Simulation summary

underdense amorphous InGaZnO4 of density 5.53 g/cm³, Ga atom (neighbours O at 1.80, 1.91, 1.94 and 1.95 Å; nearest metal Zn at 2.79 Å; 2.25 Å from the defect) at an O vacancy holding two H (charge +1; as two H on metals; the missing O was bonded to 2 In, 1 Ga and 1 Zn; nearest metals Ga at 1.7 Å, Zn at 2.0 Å, In at 2.6 Å, In at 2.9 Å and Ga at 3.1 Å) | HSE06 on r2SCAN geometries (remark: a learned potential made the glass; the structure isn't a minimum in HSE06; this form is never the stable one in HSE06) | s-channel spin population in the atom's projector augmented-wave sphere: -0.004 electrons | p-orbital spin population in the atom's PAW sphere: 0.002 electrons | d component of the site-projected spin magnetisation (PAW sphere): 0.009 electrons
amorphous In-Ga-Zn-O (In:Ga:Zn = 2:1:1), In atom (neighbours O at 2.03, 2.12, 2.15, 2.16 and 2.47 Å; nearest metal Ga at 3.10 Å; 2.49 Å from the defect) at an O vacancy (charge +1; the missing O was bonded to 3 In and 1 Zn; nearest metals In at 1.4 Å, In at 2.5 Å, In at 2.6 Å, Zn at 2.6 Å and Zn at 3.6 Å) | r²SCAN (remark: a learned potential made the glass; it may ionize in a larger cell; this form is never the stable one in HSE06) | s-channel spin population in the atom's projector augmented-wave sphere: 0.014 electrons | p-orbital spin population in the atom's PAW sphere: 0.004 electrons | d component of the site-projected spin magnetisation (PAW sphere): 0.002 electrons
amorphous In-Ga-Zn oxide (In:Ga:Zn = 1:3:6), In atom (neighbours O at 2.05, 2.09, 2.14, 2.18 and 2.20 Å; nearest metal Zn at 2.92 Å; 5.15 Å from the defect) at an O vacancy (charge +1; the missing O was bonded to 1 In, 2 Ga and 1 Zn; nearest metals Ga at 1.7 Å, Zn at 2.2 Å, In at 2.6 Å, Ga at 2.8 Å and Ga at 3.1 Å) | r²SCAN (remark: a learned potential made the glass; this form is never the stable one in HSE06) | s-channel spin population in the atom's projector augmented-wave sphere: 0.002 electrons | p-orbital spin population in the atom's PAW sphere: 0.001 electrons | d component of the site-projected spin magnetisation (PAW sphere): 0.001 electrons
In-Ga-O in the amorphous phase (In:Ga at. ratio 1:2), Ga atom (neighbours O at 1.86, 1.90, 1.92, 1.98 and 2.07 Å; nearest metal Ga at 2.87 Å; 4.14 Å from the defect) at an O vacancy (charge +1; the missing O was bonded to 1 In and 2 Ga; nearest metals Ga at 1.5 Å, Ga at 2.1 Å, In at 2.2 Å, Ga at 3.4 Å and Ga at 3.4 Å) | r²SCAN (remark: a learned potential made the glass; this form is never the stable one in HSE06) | s-channel spin population in the atom's projector augmented-wave sphere: 0.001 electrons | p-orbital spin population in the atom's PAW sphere: 0.001 electrons | d component of the site-projected spin magnetisation (PAW sphere): 0.001 electrons
In-Ga-O in the amorphous phase (In:Ga at. ratio 2:1), O atom (neighbours In at 2.06 Å (which has 5 O), In at 2.20 Å (6 O), In at 2.27 Å (6 O); 3.36 Å from the defect) at an O vacancy (charge +1; the missing O was bonded to 4 In; nearest metals In at 2.1 Å, In at 2.1 Å, In at 2.4 Å, In at 2.4 Å and Ga at 3.8 Å) | r²SCAN (remark: a learned potential made the glass; it may ionize in a larger cell) | s-channel spin population in the atom's projector augmented-wave sphere: 0.004 electrons | p-orbital spin population in the atom's PAW sphere: 0.053 electrons
amorphous In-Ga-Zn-O (In:Ga:Zn = 1:2:1), O atom (neighbours Ga at 1.91 Å (which has 4 O), Ga at 1.95 Å (4 O), In at 2.23 Å (5 O), In at 2.30 Å (4 O); 2.88 Å from the defect) at an O vacancy (charge +1; the missing O was bonded to 3 In and 1 Ga; nearest metals In at 2.4 Å, In at 2.4 Å, In at 2.6 Å, Ga at 2.9 Å and Zn at 3.1 Å) | LAK on r2SCAN geometries (remark: a learned potential made the glass; it may ionize in a larger cell; this form is never the stable one in HSE06) | s-channel spin population in the atom's projector augmented-wave sphere: 0.014 electrons | p-orbital spin population in the atom's PAW sphere: 0.066 electrons
non-crystalline Ga2O3, Ga atom (neighbours O at 1.84, 1.87, 1.91, 2.05 and 2.08 Å; nearest metal Ga at 2.97 Å; 3.73 Å from the defect) at an O vacancy (charge +1; the missing O was bonded to 3 Ga; nearest metals Ga at 1.7 Å, Ga at 1.7 Å, Ga at 1.8 Å, Ga at 3.7 Å and Ga at 3.7 Å) | r²SCAN (remark: a learned potential made the glass; this form is never the stable one in HSE06) | s-channel spin population in the atom's projector augmented-wave sphere: 0.003 electrons | p-orbital spin population in the atom's PAW sphere: 0.004 electrons | d component of the site-projected spin magnetisation (PAW sphere): 0.003 electrons
amorphous In-Ga-Zn-O (In:Ga:Zn = 2:3:1), H atom (neighbours Ga at 1.84 Å (which has 4 O), In at 2.03 Å (4 O); nearest O at 2.48 and 2.62 Å) at an O vacancy holding one H (charge 0; as H on metal; the missing O was bonded to 1 In and 2 Ga; nearest metals In at 1.8 Å, Ga at 1.9 Å, Ga at 2.4 Å, Zn at 2.8 Å and In at 3.0 Å) | LAK on r2SCAN geometries (remark: a learned potential made the glass; this form is never the stable one in HSE06) | s-channel spin population in the atom's projector augmented-wave sphere: 0.069 electrons
In-Ga-O in the amorphous phase (In:Ga at. ratio 1:1), In atom (neighbours O at 2.09, 2.11, 2.11, 2.19 and 2.34 Å; nearest metal In at 3.05 Å; 2.17 Å from the defect) at an O vacancy (charge +1; the missing O was bonded to 2 In and 1 Ga; nearest metals Ga at 2.0 Å, In at 2.1 Å, In at 2.2 Å, Ga at 3.7 Å and In at 3.7 Å) | LAK on r2SCAN geometries (remark: a learned potential made the glass; this form is never the stable one in HSE06) | s-channel spin population in the atom's projector augmented-wave sphere: 0.016 electrons | p-orbital spin population in the atom's PAW sphere: 0.014 electrons | d component of the site-projected spin magnetisation (PAW sphere): 0.006 electrons
Ga-Zn-O in the amorphous phase (Ga:Zn at. ratio 5:1), Ga atom (neighbours O at 1.81, 1.85, 1.91 and 1.98 Å; nearest metal Zn at 2.95 Å; 2.09 Å from the defect) at an O vacancy (charge +1; the missing O was bonded to 2 Ga and 1 Zn; nearest metals Ga at 1.8 Å, Ga at 2.1 Å, Zn at 2.4 Å, Ga at 2.8 Å and Ga at 3.2 Å) | r²SCAN (remark: a learned potential made the glass; this form is never the stable one in HSE06) | s-channel spin population in the atom's projector augmented-wave sphere: 0.009 electrons | p-orbital spin population in the atom's PAW sphere: 0.005 electrons | d component of the site-projected spin magnetisation (PAW sphere): 0.003 electrons
Ga-Zn-O in the amorphous phase (Ga:Zn at. ratio 1:2), H atom (neighbours Ga at 1.55 Å (which has 3 O); nearest O at 2.74 and 2.85 Å) at an O vacancy holding one H (charge 0; as H on metal; the missing O was bonded to 2 Ga and 2 Zn; nearest metals Ga at 1.8 Å, Zn at 2.6 Å, Zn at 2.8 Å, Zn at 3.3 Å and Ga at 3.4 Å) | r²SCAN (remark: a learned potential made the glass; this form is never the stable one in HSE06) | s-channel spin population in the atom's projector augmented-wave sphere: 0.002 electrons
amorphous In-Ga-Zn-O (In:Ga:Zn = 1:1:2), In atom (neighbours O at 2.11, 2.14, 2.21, 2.24, 2.31 and 2.40 Å; nearest metal Zn at 2.90 Å; 3.91 Å from the defect) at an O vacancy (charge +1; the missing O was bonded to 2 In and 2 Zn; nearest metals Zn at 2.0 Å, In at 2.1 Å, In at 2.3 Å, Zn at 2.4 Å and In at 3.2 Å) | r²SCAN (remark: a learned potential made the glass; this form is never the stable one in HSE06) | s-channel spin population in the atom's projector augmented-wave sphere: 0.004 electrons | p-orbital spin population in the atom's PAW sphere: 0.000 electrons | d component of the site-projected spin magnetisation (PAW sphere): 0.000 electrons
Ga-Zn-O in the amorphous phase (Ga:Zn at. ratio 1:1), Zn atom (neighbours O at 1.95, 1.95 and 2.05 Å; nearest metal Ga at 2.64 Å; 4.6 Å from the defect) at an O vacancy holding one H (charge 0; as H on metal; the missing O was bonded to 2 Ga and 2 Zn; nearest metals Zn at 1.9 Å, Zn at 2.0 Å, Ga at 2.4 Å, Ga at 2.4 Å and Zn at 3.1 Å) | r²SCAN (remark: a learned potential made the glass; this form is never the stable one in HSE06) | s-channel spin population in the atom's projector augmented-wave sphere: 0.042 electrons | p-orbital spin population in the atom's PAW sphere: 0.042 electrons | d component of the site-projected spin magnetisation (PAW sphere): 0.011 electrons
amorphous In-Ga-Zn oxide (In:Ga:Zn = 1:3:2), Ga atom (neighbours O at 1.84, 1.84 and 1.90 Å; H at 1.55 Å; nearest metal Ga at 2.81 Å; 1.55 Å from the defect) at an O vacancy holding one H (charge 0; as H on metal; the missing O was bonded to 3 Ga; nearest metals Ga at 1.7 Å, Ga at 2.0 Å, Ga at 2.1 Å, Ga at 3.4 Å and Ga at 3.6 Å) | r²SCAN (remark: a learned potential made the glass; this form is never the stable one in HSE06) | s-channel spin population in the atom's projector augmented-wave sphere: 0.018 electrons | p-orbital spin population in the atom's PAW sphere: 0.024 electrons | d component of the site-projected spin magnetisation (PAW sphere): 0.003 electrons
In-Zn-O in the amorphous phase (In:Zn at. ratio 1:2), O atom (neighbours Zn at 1.94 Å (which has 5 O), In at 2.06 Å (5 O), In at 2.17 Å (4 O), Zn at 2.29 Å (5 O); 3.17 Å from the defect) at an O vacancy (charge +1; the missing O was bonded to 2 In and 2 Zn; nearest metals In at 1.7 Å, Zn at 2.2 Å, Zn at 2.5 Å, In at 2.6 Å and Zn at 2.9 Å) | r²SCAN (remark: a learned potential made the glass; it may ionize in a larger cell; this form is never the stable one in HSE06) | s-channel spin population in the atom's projector augmented-wave sphere: 0.005 electrons | p-orbital spin population in the atom's PAW sphere: 0.080 electrons
In-Ga-O in the amorphous phase (In:Ga at. ratio 1:5), O atom (neighbours Ga at 1.83 Å (which has 3 O), Ga at 1.89 Å (5 O), Ga at 1.99 Å (5 O); 2.93 Å from the defect) at an O vacancy (charge +1; the missing O was bonded to 3 Ga; nearest metals Ga at 1.8 Å, Ga at 1.8 Å, Ga at 2.1 Å, Ga at 3.6 Å and Ga at 3.7 Å) | LAK on r2SCAN geometries (remark: a learned potential made the glass; this form is never the stable one in HSE06) | s-channel spin population in the atom's projector augmented-wave sphere: 0.006 electrons | p-orbital spin population in the atom's PAW sphere: 0.059 electrons
amorphous In-Zn oxide (In:Zn = 2:1), In atom (neighbours O at 2.11, 2.12, 2.16, 2.19, 2.19 and 2.32 Å; nearest metal Zn at 2.97 Å; 3.42 Å from the defect) at interstitial H (charge 0; as H on metal; nearest metals Zn at 1.7 Å, In at 2.1 Å, Zn at 3.0 Å, Zn at 3.3 Å and In at 3.4 Å) | r²SCAN (remark: a learned potential made the glass; the structure isn't a minimum in HSE06; this form is never the stable one in HSE06) | s-channel spin population in the atom's projector augmented-wave sphere: -0.001 electrons | p-orbital spin population in the atom's PAW sphere: -0.001 electrons | d component of the site-projected spin magnetisation (PAW sphere): 0.000 electrons